crystal  case  method  remark  result
an isolated pair of neutral H and Ta atoms  lowest electronic state found, classical scattering by the repulsive part of the potential, by centre-of-mass energy  scalar-relativistic CCSD(T)  not checked against measurements  diffusion cross section at 100 eV 1.17 Å²; diffusion cross section at 300 eV 0.573 Å²; diffusion cross section at 1000 eV 0.223 Å²; diffusion cross section at 3000 eV 0.0826 Å²
an isolated pair of neutral Li and As atoms  lowest electronic state found, classical scattering by the repulsive part of the potential, by centre-of-mass energy  scalar-relativistic r²SCAN  not checked against measurements  diffusion cross section at 100 eV 1.69 Å²; diffusion cross section at 300 eV 0.872 Å²; diffusion cross section at 1000 eV 0.345 Å²; diffusion cross section at 3000 eV 0.130 Å²
isolated system of one neutral silicon atom and one neutral calcium atom  lowest-lying state found, classical elastic scattering, repulsive part of the interaction, vs. relative kinetic energy  scalar-relativistic PBE0  not checked against measurements  diffusion cross section at 100 eV 3.34 Å²; diffusion cross section at 300 eV 1.85 Å²; diffusion cross section at 1000 eV 0.791 Å²; diffusion cross section at 3000 eV 0.343 Å²
isolated system of one neutral sodium atom and one neutral platinum atom  lowest-lying state found, classical elastic scattering, repulsive part of the interaction, vs. relative kinetic energy  scalar-relativistic Hartree-Fock  not checked against measurements  diffusion cross section at 100 eV 3.68 Å²; diffusion cross section at 300 eV 2.24 Å²; diffusion cross section at 1000 eV 1.15 Å²; diffusion cross section at 3000 eV 0.575 Å²
an isolated pair of neutral Co and Xe atoms  lowest electronic state found, classical scattering by the repulsive part of the potential, by centre-of-mass energy  scalar-relativistic MP2  not checked against measurements; less sure, as one determinant describes the pair poorly; far from CCSD(T), as second order isn't enough  diffusion cross section at 100 eV 4.38 Å²
an isolated pair of neutral F and Zr atoms  lowest electronic state found, classical scattering by the repulsive part of the potential, by centre-of-mass energy  scalar-relativistic CCSD(T)  not checked against measurements  diffusion cross section at 100 eV 2.71 Å²; diffusion cross section at 300 eV 1.66 Å²; diffusion cross section at 1000 eV 0.842 Å²
isolated system of one neutral manganese atom and one neutral bismuth atom  lowest-lying state found, classical elastic scattering, repulsive part of the interaction, vs. relative kinetic energy  scalar-relativistic LDA  not checked against measurements  diffusion cross section at 100 eV 4.85 Å²; diffusion cross section at 300 eV 3.05 Å²; diffusion cross section at 1000 eV 1.67 Å²; diffusion cross section at 3000 eV 0.913 Å²
isolated system of one neutral sodium atom and one neutral yttrium atom  lowest-lying state found, classical elastic scattering, repulsive part of the interaction, vs. relative kinetic energy  scalar-relativistic r²SCAN  not checked against measurements  diffusion cross section at 100 eV 3.47 Å²; diffusion cross section at 300 eV 1.90 Å²; diffusion cross section at 1000 eV 0.942 Å²; diffusion cross section at 3000 eV 0.429 Å²